DFT results

- WSeTe/PdS₂ heterobilayer: r2SCAN+rVV10 E_bind 16.97 meV/Å², interlayer distance d 3.503 Å, interface dipole Δ -0.087 eV
- amorphous La0.7Al0.3O1.5 on SiGe3: DFT-r2SCAN (remark: a learned potential made the glass; this method failed its lab check) dielectric layer mass density 5.406 g/cm³, optical dielectric constant of the insulator 3.782
- P3221 SiO2(10-10) on P63mc AlN(11-20): r2SCAN+rVV10 with HSE06 band edges valence band step from AlN to SiO₂ -2.37 eV, conduction band step from AlN to SiO₂ -0.15 eV
- 4H-type SiC(11−20)–CuZn(110) interface: r2SCAN+rVV10 with HSE06 band edges φBn 1.66 eV
- monolayer MoTe2 on Re(10-10): r2SCAN+rVV10 unrelaxed W_sep 1.603 J/m2, monolayer–substrate separation 2.328 Å, WF of the contact 4.811 eV, sheet-induced vacuum level shift -0.466 eV
- monolayer GaSe on ZrN(100): r2SCAN+rVV10 with HSE06 band edges (remark: the sheet didn't stay whole; this method failed a lab check: a barrier's change between two contacts, against spectra) φBn 0.48 eV, φBp 2.508 eV
- Pmmn TaNi3(010) on Fm-3m PbPo(111): r2SCAN+rVV10 (remark: this method failed a lab check: work of separation) work of separation per unit area 2.04 J/m2
- SrMoO₄(001)–Rh(111) interface: r2SCAN+rVV10 with HSE06 band edges φBn 1.31 eV
- rhombohedral RbSmSe₂(10-14) on top of orthorhombic Ba₅Sb₄(001): r2SCAN+rVV10 work of separation per unit area 0.46 J/m2, closest atomic contact across the interface 3.19 Å, interface dipole Δ 0.54 eV
- Fm-3m YSe(100) on Pm-3m LuMg(100): r2SCAN+rVV10 work of separation per unit area 1.34 J/m2, closest atomic contact across the interface 2.71 Å, work function difference (YSe minus LuMg) -0.65 eV
- cubic CoAl(110) on top of tetragonal CuGaS₂(101): r2SCAN+rVV10 (remark: this method failed a lab check: work of separation) work of separation per unit area 1.60 J/m2
- Fm-3m ZrO2(110) on F-43m AlAs(110): r2SCAN+rVV10 with HSE06 band edges valence band step from AlAs to ZrO₂ -3.15 eV, conduction band step from AlAs to ZrO₂ -0.13 eV
- Ir₂Si/Cd₂SeTe(110) stack: r2SCAN with HSE06 band edges (remark: this method failed its lab check) φBn 0.03 eV, φBp 1.07 eV
- Al₂SiO₅(101)–Ni(111) interface: r2SCAN+rVV10 with HSE06 band edges φBn 3.12 eV
- Pb(001) on Nb2O5(111) (B-type pentoxide structure): r2SCAN+rVV10 with HSE06 band edges φBn 0.54 eV
- Co(0001) on ZrO2(110) (polar orthorhombic hafnia structure): r2SCAN+rVV10 with HSE06 band edges φBn 2.20 eV